First-principles data

cubic Co$_8$LiSi$_4$Ti$_3$ [No. 221] was studied in GGA-PBEsol, where its magnetic moment equals 0.3 μB per atom.
Within HSE, a tetragonal FeOPdTe(1 0 1) slab [No. 129] (film thickness 3.5 Å) (remark: doubtful: the cells may differ in a second way, such as a distortion that only some of them made, so their differences needn't come from the stated change) is found to have a magnetic moment of 0.9 μB per atom.
Within HSE, an orthorhombic Cu$_6$NiPt$_5$(0 0 1) slab [No. 71] (film thickness 11.4 Å) is found to have a magnetic moment of 0.1 μB per atom.
orthorhombic CoGe$_2$Nd [No. 63] was studied in PBEsol+SOC, where its magnetic moment equals 0.8 μB per atom.
A (10$\bar{1}$0) slab of GdPdSb (around 8 angstroms thick, outermost palladium swapped out for gold) was studied in r²SCAN, where its magnetic moment equals 2.4 μB per atom.
Within GGA-PBEsol, the (110) surface of Ba2CaRuO6 [Fm-3m] (11.7 Å film) (remark: not the ground state) is found to have a magnetic moment of 0.2 μB per atom.
Within HSEsol, monoclinic Cu$_3$Ni$_7$ [No. 12] is found to have a magnetic moment of 0.6 μB per atom. Experiment gives Cu0.3Ni0.7 (alloy) a saturation moment per atom of 0.17 μB (150 K, 23.4 nm thick film, at 4.5 kOe, polarized neutron reflectometry).
Within HSE, monoclinic CuF$_4$Pb [No. 12] is found to have a magnetic moment of 0.2 μB per atom.
fluorite neptunium dioxide was studied in TASK, where its magnetic moment equals 1.0 μB per atom.
Within r²SCAN, a tetragonal GaRh$_2$V(1 0 0) slab [No. 139] (film thickness 3.9 Å) is found to have a magnetic moment of 0.4 μB per atom.
a monoclinic Co$_2$Ni$_5$Pt$_2$(1 0 0) slab [No. 12] (film thickness 10.2 Å) was studied in GGA-PBEsol, where its magnetic moment equals 0.9 μB per atom.
an orthorhombic Co$_7$Rh$_3$(1 1 0) slab [No. 38] (film thickness 7.8 Å) was studied in r²SCAN, where its magnetic moment equals 1.6 μB per atom.
Within PBEsol+SOC, trigonal CoNi$_2$ [No. 164] is found to have a magnetic moment of 1.0 μB per atom.
A (11-20) film of Mn2ZnC (about 8 Å thick (on the ordered crystal's own axes)) was studied in GGA-PBEsol, where its magnetic moment equals 1.0 μB per atom.
Ta6CrGa [Pm-3] was studied in r²SCAN, where its magnetic moment equals 0.1 μB per atom.
Within optB86b-vdW, a (101) film of W2Mo (about 12 Å thick ({310} on the underlying cubic axes), with Cr for the outermost W) is found to have a magnetic moment of 0.3 μB per atom.
Within GGA-PBEsol, a tetragonal CoIrTi$_6$(1 0 0) slab [No. 139] (film thickness 6.4 Å) is found to have a magnetic moment of 0.0 μB per atom.
Within HISS, the CsInVCl6 (11-20) surface [P312] (9.8 Å slab) (remark: not the ground state; doubtful: the result may owe much to the strain of another method's geometry) is found to have a magnetic moment of 0.3 μB per atom.
a cubic CoMnRuV(1 1 0) slab [No. 216] (film thickness 6.2 Å) was studied in GGA-PBEsol (remark: doubtful), where its magnetic moment equals 0.9 μB per atom.
Within SCAN, trigonal O$_6$Pd$_2$Ru [No. 162] is found to have a magnetic moment of 0.2 μB per atom.
Within LDA, a (10$\bar{1}$1) slab of FeSn (iron monostannide) (around 8 angstroms thick, outermost tin swapped out for lead) is found to have a magnetic moment of 1.0 μB per atom.
Within GAM, a rhombohedral Cr$_2$GaN(11$\bar{2}$0) slab [No. 160] (film thickness 4.2 Å) (remark: doubtful: the cells may be in different spin or electronic states, so their differences needn't come from the stated change) is found to have a magnetic moment of 0.9 μB per atom.
a tetragonal Ga$_3$MnNi$_2$(1 1 0) slab [No. 123] (film thickness 7.7 Å) was studied in N12, where its magnetic moment equals 0.4 μB per atom.
A (10-10) film of La3IrNi2Zn3 (about 12 Å thick (on the ordered crystal's own axes), with Ce for the outermost La) was studied in GGA-PBEsol, where its magnetic moment equals 0.1 μB per atom.